crystal & space group & system & theory & remark & result & experimental value \\
\hline
Ag$_{2}$BeGeS$_{4}$ & I$\bar{4}$ & - & HSE06 & - & theoretical smallest direct gap 2.70 eV; theoretical E$_{gap}$ with SO coupling 2.69 eV; crystal density 4.45 g cm⁻³; signed distance to the hull of all other phases (positive above) -2 meV atom⁻¹ & - \\
beta-K2SO4-type Ba$_{2}$SiO$_{4}$ & - & - & G0W0@r²SCAN & - & theoretical E$_{g}$ (G0W0) 7.48 eV & - \\
Ti$_{4}$Cr$_{2}$Ge$_{5}$ & Ibam & neutral vacancy on the Ti sublattice, μ_Ti at the Ti-rich limit & r²SCAN & - & formation energy 2.14 eV & - \\
MgZrN$_{2}$ & P6$_{3}$/mmc & - & r²SCAN & - & formation energy from the elements -1.42 eV/atom & - \\
Zn$_{16}$VW$_{7}$O$_{32}$ & C2 & - & r²SCAN+U & - & atomic volume 13.1 Å³/atom & - \\
PbVTeO6 & P-31c & - & r²SCAN+U (on a learned potential's structures, which DFT didn't relax again where its forces were small, with any size correction from that potential's own relaxations) & - & interstitial Cu migration barrier along the lowest-energy path 0.204 eV & - \\
MgCd2Se3 & Cc & (101) surface & r²SCAN+rVV10 & - & surface energy per unit area 0.53 J/m2 & - \\
Si$_{2}$BAs & I$\bar{4}$2d & (112) face & r²SCAN+rVV10 & - & surface energy per unit area 1.63 J/m2 & - \\
ordered Cd$_{0.8}$Zn$_{0.2}$Te & I$\bar{4}$ & (312) face & r²SCAN+rVV10 & - & IE (semilocal DFT) 5.50 eV; semilocal electron affinity χ = E$_{vac}$ − E$_{C}$ 4.22 eV & - \\
TiTaTc$_{2}$ & Fm$\bar{3}$m & (110) face & r²SCAN & - & r²SCAN adsorption energy of O -2.409 eV & - \\
Y$_{3}$N$_{2}$ & R$\bar{3}$m & neutral vacancy on the N sublattice & r²SCAN & - & vacancy-induced change in total magnetic moment 0.99 μ_B & - \\
MnPtAl & P6$_{3}$/mmc & (10$\bar{1}$3) face & r²SCAN & - & surface energy per unit area 1.55 J/m2 & - \\
LaIr$_{3}$Ge$_{2}$ & P6/mmm & - & r²SCAN+rVV10 & - & elongation of the Wulff shape 1; flatness of the minimum-surface-energy crystal shape 1.06; surface area fraction of the dominant form on the equilibrium crystal shape 44 %; average surface energy of the equilibrium crystal shape 1.716 J/m2; E$_{form}$ (5 nm NP) -0.482 eV/atom; particle sphericity from the Wulff construction 0.95 & - \\
MnRhGe & Pnma & - & r²SCAN & - & square root of the Fermi-surface average of v_F² 4.60 10⁵ m/s; plasma frequency ω$_{p}$ along a 3.08 eV; Drude plasma frequency for E ∥ b 3.09 eV; unscreened plasma frequency along c 3.06 eV & - \\
PbCu$_{16}$B$_{15}$Se$_{32}$ & I$\bar{4}$ & - & r²SCAN & the magnetic order is undecided & magnetic moment per atom 0.01 μ_B/atom & - \\
Cu$_{2}$MgSnS$_{4}$ & I$\bar{4}$ & - & r²SCAN & - & crystal density 4.01 g cm⁻³; signed distance to the hull of all other phases (positive above) 20 meV atom⁻¹; atomisation energy per atom 3.80 eV/atom & - \\
Cd7Ga8SnP8S8 & P1 & - & r²SCANh & - & atomic volume 22.6 Å³/atom & - \\
Fe$_{2}$Ga$_{2}$S$_{5}$ & P$\bar{3}$m1 & - & r²SCAN+rVV10 & - & crystal density 4.02 g cm⁻³; signed distance to the hull of all other phases (positive above) 51 meV atom⁻¹; atomisation energy per atom 4.13 eV/atom & - \\
AgIn$_{3}$As$_{2}$Te$_{2}$ & P$\bar{4}$m2 & - & HSE06+D3 & - & formation energy from the elements -0.28 eV/atom & - \\
MgHf$_{2}$Ni$_{9}$ & R$\bar{3}$m & - & r²SCAN & - & magnetic moment per atom 0.11 μ_B/atom & - \\
ScTi$_{2}$O$_{5}$ & Cc & - & r²SCAN+U & - & formation energy from the elements -3.45 eV/atom & - \\
rock-salt HfC & Fm$\bar{3}$m & (100) face & RPBE & on (100), O next to Hf, H to C and Hf & ΔE‡(H$_{2}$O* dissociation, RPBE) 0.35 eV; H$_{2}$O dissociation TS energy (RPBE) -0.02 eV & - \\
CoAl$_{24}$B$_{7}$N$_{32}$ & P1 & - & PBE0 & the magnetic order is undecided & magnetic moment per atom 0.06 μ_B/atom & - \\
PbAu$_{3}$O$_{6}$ & C2/m & - & r²SCAN & - & atomic volume 14.7 Å³/atom & - \\
Hg$_{8}$Zn$_{7}$BeS$_{16}$ & P1 & (1$\bar{1}$2) face & r²SCAN & - & surface energy per unit area 0.41 J/m2 & - \\
Dy$_{3}$Cu$_{2}$Ga$_{3}$ & Cmcm & - & r²SCAN & - & formation energy from the elements -0.61 eV/atom & - \\
Ni$_{2}$O(SO$_{4}$) & C2/m & - & HSE06 & the magnetic order is undecided & maximum local magnetic moment 1.70 μ_B; saturation magnetisation μ_0M_s 0.00 T; energetic preference for ferromagnetism over the lowest-lying alternative ordering -1 meV per magnetic atom & - \\
manganese tungstate (MnWO4) & P2/c & - & r²SCAN+rVV10 & - & formation energy from the elements -2.35 eV/atom & formation enthalpy = -1305 kJ/mol, or -2.254 eV/atom (monoclinic, 298 K) \\
Sr$_{12}$Lu$_{23}$BiO$_{48}$ & Cm & - & HSE06 & - & theoretical E$_{g}$ 3.91 eV & - \\
cubic BaNbO$_{3}$ & - & (310) face & r²SCAN & - & surface energy per unit area 1.46 J/m2 & - \\
Zr$_{5}$O$_{2}$ & C2/c & - & PBEsol & - & crystal density 6.98 g cm⁻³; signed distance to the hull of all other phases (positive above) 6 meV atom⁻¹; DOS at the Fermi level 0.39 per eV per atom & - \\
Sr$_{2}$Zr$_{3}$O$_{8}$ & C2/m & - & r²SCAN & - & modulus of rigidity (G) 49 GPa; Young modulus 129 GPa & - \\